{"formula": "Hf₃Pd₂PtAl₃", "sg": "P6̄, No. 174", "xc": "r²SCAN", "states at the Fermi level per eV per atom of its element (Hf 5d)": 0.79, "states at the Fermi level per eV per atom of its element (Pd 4d)": 0.15, "states at the Fermi level per eV per atom of its element (Pt 5d)": 0.20, "states at the Fermi level per eV per atom of its element (Al 3p)": 0.27}
{"formula": "Np₂ZrS₆", "sg": "C2/m, No. 12", "xc": "r2SCAN+rVV10", "electron mass (along b) [m_e]": 8.3, "electron mass (along a) [m_e]": 30}